Computed values

## gaseous SnCl3(OEt), name: trichloro(ethoxo)tin
binary-encounter-Bethe (BEB) theory on Hartree-Fock orbitals with an ωB97M-V threshold results
remark: not checked against measurements
⟨σ_ion v⟩ for Maxwellian electrons at kT_e = 2 eV: 2.5e-16 m³/s
⟨σ_ion v⟩ for Maxwellian electrons at kT_e = 3 eV: 2.6e-15 m³/s
⟨σ_ion v⟩ for Maxwellian electrons at kT_e = 5 eV: 2e-14 m³/s
⟨σ_ion v⟩ for Maxwellian electrons at kT_e = 10 eV: 1.2e-13 m³/s

## gaseous MoO(acac)2, name: bis(acetylacetonato)oxomolybdenum
binary-encounter-Bethe (BEB) theory on Hartree-Fock orbitals with an ωB97M-V threshold results
remark: not checked against measurements; its ionization threshold is unsure; Hartree-Fock's electronic state may differ from DFT's
⟨σ_ion v⟩ for Maxwellian electrons at kT_e = 2 eV: 1.5e-15 m³/s
⟨σ_ion v⟩ for Maxwellian electrons at kT_e = 3 eV: 8e-15 m³/s
⟨σ_ion v⟩ for Maxwellian electrons at kT_e = 5 eV: 4.2e-14 m³/s
⟨σ_ion v⟩ for Maxwellian electrons at kT_e = 10 eV: 2.1e-13 m³/s

## gaseous SiH2(SiMe3), name: dihydrido(trimethylsilyl)silicon
binary-encounter-Bethe (BEB) theory on Hartree-Fock orbitals with an ωB97M-V threshold results
remark: not checked against measurements
⟨σ_ion v⟩ for Maxwellian electrons at kT_e = 2 eV: 7.1e-16 m³/s
⟨σ_ion v⟩ for Maxwellian electrons at kT_e = 3 eV: 4.5e-15 m³/s
⟨σ_ion v⟩ for Maxwellian electrons at kT_e = 5 eV: 2.6e-14 m³/s
⟨σ_ion v⟩ for Maxwellian electrons at kT_e = 10 eV: 1.2e-13 m³/s

## gaseous ReO2(NMe2), name: (dimethylamido)dioxorhenium
binary-encounter-Bethe (BEB) theory on Hartree-Fock orbitals with an ωB97M-V threshold results
remark: not checked against measurements; Hartree-Fock's electronic state may differ from DFT's
⟨σ_ion v⟩ for Maxwellian electrons at kT_e = 2 eV: 3.4e-16 m³/s
⟨σ_ion v⟩ for Maxwellian electrons at kT_e = 3 eV: 2.4e-15 m³/s
⟨σ_ion v⟩ for Maxwellian electrons at kT_e = 5 eV: 1.6e-14 m³/s
⟨σ_ion v⟩ for Maxwellian electrons at kT_e = 10 eV: 8.5e-14 m³/s

## gaseous HfCl3, name: hafnium trichloride
binary-encounter-Bethe (BEB) theory on Hartree-Fock orbitals with an ωB97M-V threshold results
remark: not checked against measurements; Hartree-Fock's electronic state may differ from DFT's
⟨σ_ion v⟩ for Maxwellian electrons at kT_e = 2 eV: 3.7e-16 m³/s
⟨σ_ion v⟩ for Maxwellian electrons at kT_e = 3 eV: 2.8e-15 m³/s
⟨σ_ion v⟩ for Maxwellian electrons at kT_e = 5 eV: 1.8e-14 m³/s
⟨σ_ion v⟩ for Maxwellian electrons at kT_e = 10 eV: 9.3e-14 m³/s

## gaseous SiMe2(OiPr), name: isopropoxodimethylsilicon
binary-encounter-Bethe (BEB) theory on Hartree-Fock orbitals with an ωB97M-V threshold results
remark: not checked against measurements
⟨σ_ion v⟩ for Maxwellian electrons at kT_e = 2 eV: 7.2e-16 m³/s
⟨σ_ion v⟩ for Maxwellian electrons at kT_e = 3 eV: 4.2e-15 m³/s
⟨σ_ion v⟩ for Maxwellian electrons at kT_e = 5 eV: 2.4e-14 m³/s
⟨σ_ion v⟩ for Maxwellian electrons at kT_e = 10 eV: 1.2e-13 m³/s

## gaseous SnMe(OH)2, name: dihydroxo(methyl)tin
binary-encounter-Bethe (BEB) theory on Hartree-Fock orbitals with an ωB97M-V threshold results
remark: not checked against measurements
⟨σ_ion v⟩ for Maxwellian electrons at kT_e = 2 eV: 3e-16 m³/s
⟨σ_ion v⟩ for Maxwellian electrons at kT_e = 3 eV: 2.1e-15 m³/s
⟨σ_ion v⟩ for Maxwellian electrons at kT_e = 5 eV: 1.3e-14 m³/s
⟨σ_ion v⟩ for Maxwellian electrons at kT_e = 10 eV: 6.6e-14 m³/s

## gaseous AlMe(dmae), name: (2-dimethylaminoethoxo)(methyl)aluminium
binary-encounter-Bethe (BEB) theory on Hartree-Fock orbitals with an ωB97M-V threshold results
remark: not checked against measurements
⟨σ_ion v⟩ for Maxwellian electrons at kT_e = 2 eV: 1.8e-15 m³/s
⟨σ_ion v⟩ for Maxwellian electrons at kT_e = 3 eV: 7.6e-15 m³/s
⟨σ_ion v⟩ for Maxwellian electrons at kT_e = 5 eV: 3.3e-14 m³/s
⟨σ_ion v⟩ for Maxwellian electrons at kT_e = 10 eV: 1.4e-13 m³/s

## gaseous As(NMe2), name: (dimethylamido)arsenic
binary-encounter-Bethe (BEB) theory on Hartree-Fock orbitals with an ωB97M-V threshold results
remark: not checked against measurements; a ground state's spin is unsure
⟨σ_ion v⟩ for Maxwellian electrons at kT_e = 2 eV: 7.7e-16 m³/s
⟨σ_ion v⟩ for Maxwellian electrons at kT_e = 3 eV: 4.2e-15 m³/s
⟨σ_ion v⟩ for Maxwellian electrons at kT_e = 5 eV: 2.1e-14 m³/s
⟨σ_ion v⟩ for Maxwellian electrons at kT_e = 10 eV: 9.1e-14 m³/s

## gaseous TaBr4, name: tantalum tetrabromide
binary-encounter-Bethe (BEB) theory on Hartree-Fock orbitals with an ωB97M-V threshold results
remark: not checked against measurements; Hartree-Fock's electronic state may differ from DFT's
⟨σ_ion v⟩ for Maxwellian electrons at kT_e = 2 eV: 6.3e-16 m³/s
⟨σ_ion v⟩ for Maxwellian electrons at kT_e = 3 eV: 4.7e-15 m³/s
⟨σ_ion v⟩ for Maxwellian electrons at kT_e = 5 eV: 3e-14 m³/s
⟨σ_ion v⟩ for Maxwellian electrons at kT_e = 10 eV: 1.5e-13 m³/s

## gaseous W(vinyl)Cl5, name: pentachloro(vinyl)tungsten
binary-encounter-Bethe (BEB) theory on Hartree-Fock orbitals with an ωB97M-V threshold results
remark: not checked against measurements; Hartree-Fock's electronic state may differ from DFT's
⟨σ_ion v⟩ for Maxwellian electrons at kT_e = 2 eV: 3.6e-16 m³/s
⟨σ_ion v⟩ for Maxwellian electrons at kT_e = 3 eV: 3.6e-15 m³/s
⟨σ_ion v⟩ for Maxwellian electrons at kT_e = 5 eV: 2.7e-14 m³/s
⟨σ_ion v⟩ for Maxwellian electrons at kT_e = 10 eV: 1.5e-13 m³/s

## gaseous Sn(OMe), name: methoxotin
binary-encounter-Bethe (BEB) theory on Hartree-Fock orbitals with an ωB97M-V threshold results
remark: not checked against measurements
⟨σ_ion v⟩ for Maxwellian electrons at kT_e = 2 eV: 1.1e-15 m³/s
⟨σ_ion v⟩ for Maxwellian electrons at kT_e = 3 eV: 5e-15 m³/s
⟨σ_ion v⟩ for Maxwellian electrons at kT_e = 5 eV: 2.1e-14 m³/s
⟨σ_ion v⟩ for Maxwellian electrons at kT_e = 10 eV: 7.8e-14 m³/s